ωB97M-V with measured sublimation enthalpies run on overall reaction MoBr4(g) + 2 HCHO(g) → Mo(s) + 2 CO(g) + 4 HBr(g) (remark: this method missed its lab check) finished: reaction enthalpy at 298 K = -0.28 eV
RPBE on r2SCAN geometries run on GaN in P63mc, #186, recoiling Ga atom, wurtzite structure, bonded to 4 N, 192-atom cell at 0 K, kicked about 3° off the line of one of its bonds, away from that neighbour, 67° from pointing at a bonded neighbour, 72° from the c axis, on a line that passes 1.3 Å from the Ga atom 4.3 Å ahead, one trajectory after a recoil of 24.8 eV (remark: not checked against measurements) finished: total formation energy of the relaxed residual defects = 11.42 eV
B2GP-PLYP-D3(BJ)//ωB97X-D3(BJ) run on gas-phase dissociative electron attachment e⁻ + Ti(MeCp)Cl3 → TiCl3⁻ + MeCp (remark: not checked against measurements) finished: reaction threshold energy from thermochemistry at 0 K = 1.57 eV
detailed balance with unit sticking on rev-vdW-DF2 run on surface-bound Al(CH3)ClI on aluminum-terminated Al3Ta(110) (remark: this method missed its lab check on binding energies) finished: log10(kd/s⁻¹) for desorption at 200 °C = -4.0, log10(kd/s⁻¹) for desorption at 300 °C = -0.2, log10(kd/s⁻¹) for desorption at 400 °C = 2.3
transition-state theory on r2SCAN+rVV10 run on stepped silicon (001)-(2×1) surface, rebonded SB edge structure, all other surface sites capped by H, reaction SiH3Cl(g) → SiH2Cl* + H* (dissociative adsorption) at two neighbouring rebonded atoms at a step's foot (bare Si and bare Si), 4.73 nm² cell (remark: this method missed its lab check on barriers; a barrierless path may exist) finished: lg(r/s⁻¹) per free surface site, gas → TS, 1 Torr, 400 °C = 4.1, lg(r/s⁻¹) per free surface site, gas → TS, 1 Torr, 600 °C = 3.9, lg(r/s⁻¹) per free surface site, gas → TS, 1 Torr, 800 °C = 3.7, lg(r/s⁻¹) per free surface site, gas → TS, 1 Torr, 1000 °C = 3.7
ωB97M-V//ωB97X-D3(BJ) run on gaseous ClF, name: chlorine monofluoride (remark: not checked against measurements; spin-contaminated) finished: VDE (anion) = 4.33 eV
DD-PBE0 run on interstitial H in amorphous In-Zn-O with an In/Zn atomic ratio of 1/3, mean over samples (remark: a learned potential made the glass; the activation energy is too high, to judge by measurements) finished: activation energy for long-range migration out of the deepest trap site, charge +1 = 1.41 eV
r2SCAN+rVV10 run on amorphous MoO3 with 4.1 OH per nm² (a model of molybdenum's native oxide), tetrakis(ethylmethylamido)hafnium adsorbed, 1.46 nm² cell (remark: not checked against measurements; an electron probably moves on adsorption; one patch of a glass that a learned potential made) finished: molecular E_ads, negative for exothermic adsorption = -2.21 eV
PBEsol ΔSCF on r2SCAN+rVV10 geometries run on bare Ta(110), surface Ta atom (bonded to 10 Ta, and to Cl of the adsorbate; level with the adsorbate-free surface's top heavy atom; one of 6 alike) beside reacted AlCl3 (split into Al (on Ta) and 3 × Cl (on Ta)), coverage 0.81 per nm² (remark: its lab check passed, but had no case like this; other products may be lower) finished: tantalum 4f7/2 electron binding energy below the Fermi level after calibration against a single experimental peak = 22.00 eV, Ta 4f7/2 chemical shift referenced to the substrate's own Ta 4f7/2 line = 0.43 eV
scalar-relativistic PBE0 run on isolated neutral Zr–Tl diatomic system, lowest electronic state found, relative to the separate atoms (remark: not checked against measurements) finished: interaction energy at a separation of 0.8 Å = 723.5 eV, interaction energy at a separation of 0.9 Å = 442.6 eV, interaction energy at a separation of 1 Å = 278.5 eV
DD-PBE0 on HSE06 geometries run on α-Al2O3 in R-3c, #167, copper at an interstitial site (Cu_{i}), charge +2, spin 1/2, about Ci symmetry, nucleus: Cu with 6 O at 1.93 to 2.06 Å and 2 Al at 2.25 Å, part of the defect and with the most spin (remark: transition-metal guests' couplings missed their lab check; much of the isotropic part may be the PAW potential's error; the orbital term is left out, and may be large) finished: isotropic hyperfine coupling constant a_iso for ⁶³Cu = -298 MHz
RPBE//rev-vdW-DF2 run on surface reaction AlH(CH2CHCH2)_ads → Al(CH2CHCH2)_ads + H_ads on IrAl(110), Al/Ir termination (remark: this method puts whole depositions too far uphill) finished: surface reaction energy ΔE, each adsorbate in its own cell = -0.16 eV
hybrid DFT (HSE06) run on beta-Si3N4, iridium-for-silicon substitution (Ir_{Si}), net spin 1 μB at charge -4 and 0 μB at charge -5 (remark: an unsure charge correction; such energies were too low in their lab check) finished: vertical optical transition energy for electron ionization at q = -5 = 1.05 eV, vertical emission energy for radiative hole capture at charge state -5 = 4.72 eV
r2SCAN+rVV10 run on Mo(C6H6)2 adsorbed on OH-terminated amorphous HfO2 (6.7 OH nm⁻²), coverage 0.84 per nm², intact (remark: not checked against measurements; one small patch, and a learned potential made the glass) finished: adsorbate binding energy Eb (more negative = stronger binding) = -1.17 eV
HSE06 on r2SCAN geometries run on amorphous mixed oxide of indium, gallium and zinc in the atomic proportions 3:1:1, Zn atom (bonded to 4 O; 2.77 Å from the defect) at an O vacancy holding one H (charge -1; as H on metal; the missing O was bonded to 2 In and 2 Zn; nearest metals Ga at 1.6 Å, In at 1.6 Å, Zn at 2.1 Å, Ga at 3.2 Å and Zn at 3.4 Å) (remark: such values missed their lab check; a learned potential made the glass; it may ionize in a larger cell; metals trap two of the electrons, and in HSE06 such forms are almost never as stable as charge +1) finished: QCC C_Q for Zn-67 = 31.6 MHz
PBEsol + Boltzmann transport with a constant mean free path run on θ-CuGa2 in P4/mmm, r2SCAN structure (remark: not checked against measurements) finished: orbital magnetoresistance with the field perpendicular to the current (three-axis average, field × mean free path = 100 T nm) = 0.90 %, orbital magnetoresistance with the field perpendicular to the current (three-axis average, field × mean free path = 1000 T nm) = 32 %, longitudinal orbital magnetoresistance Δρ/ρ at Bℓ = 100 T nm, averaged over three axes = 0.32 %, longitudinal orbital magnetoresistance Δρ/ρ at Bℓ = 1000 T nm, averaged over three axes = 11 %
r2SCAN on r2SCAN+rVV10 geometries run on α-cristobalite SiO2(101) surface with 4.9 single silanol groups per nm², Mo atom (in CHCl3MoO2; bonded to 2 O and 3 Cl, and to O of the surface) of the adsorbed product of the step O-MoCl4* + HCOOH → O-MoCl3(O2CH)* + HCl (earlier: MoCl5 binds at O-H and loses Cl as HCl), coverage 0.61 per nm² (remark: the product may have lower forms; less sure, as electrons probably drifted into a level that the hole pulls down) finished: QTAIM charge of Mo in the presence of the core hole, including the hole's charge = 2.00 e, local spin moment of Mo in the presence of the core hole = 0.73 μ_B, Bader electrons gained by the adsorbate upon core-hole creation (overestimates the charge transfer) = 0.39
transition-state theory on rev-vdW-DF2//r2SCAN+rVV10 run on amorphous Ta2O5 film surface with an areal OH density of 4.7/nm², reaction O-H* + MoO2(acac)2 → O-MoO2(acac)* + Hacac (MoO2(acac)2 = bis(acetylacetonato)dioxomolybdenum), 1.27 nm² cell, gas at 10 Pa (remark: this method missed its lab check on sticking probabilities; a higher saddle may lie on the way; a lower path may exist; one patch of a glass that a learned potential made; the slab has a lower form) finished: kB T² d ln k/dT for the reaction from the adsorbed state at 250 °C = 0.17 eV, log10 of the forward rate constant from the adsorbed state (s⁻¹) at 250 °C = 11.1, decadic logarithm of the reverse reaction rate constant, k in s⁻¹, at 250 °C = 9.3, log10 of the reaction probability per surface collision at 250 °C = 0.0
LAK + Boltzmann transport with a constant mean free path run on rock-salt LaS in Fm-3m, r2SCAN structure (remark: the same calculation in r2SCAN missed its lab check; without dispersion, so weakly bound layers or chains may lie too far apart) finished: single-band carrier concentration at 295 K from the absolute value of the mean RH = 2.33 ×10²² cm⁻³, carrier Hall mobility normalised to a mean free path of 1 nm at 295 K = 2.35 cm² V⁻¹ s⁻¹
DFT (r2SCAN) run on low-density non-crystalline InGaZnO4 (mass density 5.24 g/cm³), O atom (bonded to 2 In and 2 Zn; 3.78 Å from the defect) at interstitial H (charge +1; as a hydroxyl; nearest metals Ga at 2.4 Å, Zn at 2.4 Å, In at 3.1 Å, Ga at 3.3 Å and Ga at 3.3 Å) (remark: not checked against measurements; a learned potential made the glass; without the cell's charged background, about 0.2 eV higher per unit of positive charge; with the core hole its sign may differ) finished: initial-state chemical shift of the O 1s binding energy from its mean in the defect-free film = 0.15 eV, initial-state O 1s core-level binding energy shift relative to the same atom in the defect-free structure = -0.01 eV
optB88-vdW run on acetic acid adsorbed on bare C54-TiSi2(001), coverage 0.64 per nm², intact (remark: the thin slab distorts; the surface is metastable, as it has a lower form) finished: shortest adsorbate–surface O–Ti distance = 2.18 Å
B2GP-PLYP-D3(BJ)//ωB97X-D3(BJ) run on gas-phase DEA reaction GeCl3(OH) + e⁻ → GeCl2(OH) + Cl⁻ (remark: not checked against measurements) finished: reaction threshold energy from thermochemistry at 0 K = 0.35 eV
rev-vdW-DF2 run on CCHCHCCCHO* on Rh(211) finished: shortest C-Rh distance (adsorbate C, surface Rh) = 1.95 Å, shortest O-Rh distance (adsorbate O, surface Rh) = 2.15 Å, longest C-C bond length in the adsorbate = 1.45 Å, d_C–O of the adsorbed species = 1.26 Å
r2SCAN+rVV10 run on slab model of the monoclinic Hf0.5Zr0.5O2 (111) surface (P21/c, free-standing, 5 cation layers), Hf and Zr in alternate planes, with 1 × (3 O replaced by 2 N) on each face per 49 Å² cell (remark: not checked against measurements) finished: mean cation–N bond length for 4-coordinate N on the higher-vacuum-level side = 2.11 Å, Bader charge averaged over N atoms bound to 4 cations on the face of higher vacuum level = -1.66 e, mean cation–O bond length for 2-coordinate O on the higher-vacuum-level side = 2.04 Å, Bader charge averaged over O atoms bound to 2 cations on the face of higher vacuum level = -1.32 e, mean cation–O bond length for 3-coordinate O on the higher-vacuum-level side = 2.17 Å, Bader charge averaged over O atoms bound to 3 cations on the face of higher vacuum level = -1.34 e
r2SCAN+rVV10 run on wurtzite Al0.75Sc0.25N doped with 4.17% Lu on the cation sites, stress-free, one quasi-random Al34Sc12Lu2N48 cell, single domain finished: clamped-ion piezoelectric coefficient e33 = -0.50 C/m², e33^int = 2.76 C/m², clamped-ion elastic stiffness constant c33 = 378 GPa
r2SCAN with spin–orbit coupling + Boltzmann transport with a constant mean free path run on LuPt in Pnma, #62, r2SCAN structure, axes b < c < a (remark: the same calculation in r2SCAN missed its lab check; a component's sign depends on the scattering that is assumed) finished: ordinary low-field Hall coefficient RH for B ∥ a at 295 K (negative for electrons) = -0.251 ×10⁻¹⁰ m³/C, ordinary low-field Hall coefficient RH for B ∥ b at 295 K (negative for electrons) = -1.41 ×10⁻¹⁰ m³/C, RH (ordinary, B → 0, B ∥ c, T = 295 K, negative if electron-like) = 1.98 ×10⁻¹⁰ m³/C, ordinary Hall effect (OHE) coefficient averaged over orientations at 295 K (weak field, negative for electrons) = 0.107 ×10⁻¹⁰ m³/C
scalar-relativistic ωB97M-V run on isolated neutral Fe–Y diatomic system, lowest electronic state found, relative to the separate atoms (remark: not checked against measurements) finished: interaction energy at a separation of 1.2 Å = 34.66 eV, interaction energy at a separation of 1.3 Å = 19.96 eV, interaction energy at a separation of 1.4 Å = 11.14 eV, interaction energy at a separation of 1.5 Å = 6.063 eV, interaction energy at a separation of 1.6 Å = 3.354 eV, interaction energy at a separation of 1.8 Å = 0.633 eV
harmonic transition-state theory on r2SCAN+rVV10//rev-vdW-DF2 run on reaction Ta((CH3)3CN)(N(CH3)2)3* → Ta(CH3C(CH2)(CH3)N)(N(CH3)2)3* + H* on Si-terminated TaSi2(10-12) (remark: the same calculation in rev-vdW-DF2 missed its lab check on barriers) finished: log10(kf/s⁻¹) at 200 °C = -1.7, log10(kf/s⁻¹) at 300 °C = 0.6, log10(kf/s⁻¹) at 400 °C = 2.3, log10 of the reverse rate coefficient in s⁻¹ per surface site at 300 °C, for unit coverages of the reacting species = -3.5, reactive sticking coefficient at 300 °C (log10) = -0.3
DFT (PBEsol) run on anatase TiO2 co-doped with 1 Mg on Ti and 2 F on O sites per 16 formula units, lowest arrangement found, stress-free, space group C2, the ideal anatase cell's axes a ≤ b (remark: not checked against measurements) finished: unit cell parameter a = 3.778 Å, b-axis lattice constant = 3.778 Å, lattice constant c = 9.576 Å, V per formula unit = 34.17 Å3
PBE0-D3(BJ)//ωB97X-D3(BJ) run on gas-phase dissociation TiCp(NH2)3 → TiCp(NH2)2 + NH2 (remark: not checked against measurements) finished: bond cleavage energy at 0 K = 3.05 eV
DFT (r2SCAN) run on Hf0.5Zr0.5O2 (polar orthorhombic Pca2₁) doped with Sc on 6.25% of the cation sublattice and charge-balanced by vacancies on 1.56% of O sites, (111) film at +1% biaxial strain, one quasi-random Hf15Zr15Sc2O63 cell, uniform polarization reversal with oxygen crossing the cation planes, through Pbcm (remark: the same calculation in r2SCAN+rVV10 missed its lab check; real films switch at far lower fields) finished: Ec,int from the path's maximum slope, forward direction = 17.9 MV/cm, Ec,int from the path's maximum slope, backward direction = 17.7 MV/cm
a mean-field microkinetic model on optB88-vdW//rev-vdW-DF2 (worse than guessing on published processes) run on thermal ALD of Ru on Ru(0001) from Ru(EtCp)(dmpd), then NH3, then H2, doses: 10 Pa for 2 s then 100 Pa for 10 s then 100 Pa for 10 s, with 5 s purges, dmpd: 2,4-dimethylpentadienyl (remark: this model missed its lab check; the model has no sink for the precursor's carbon, so any that stays limits growth; self-limited growth, with solid C favoured) finished: net growth per cycle (GPC) of Ru at 400 °C = 0.38 atoms/nm²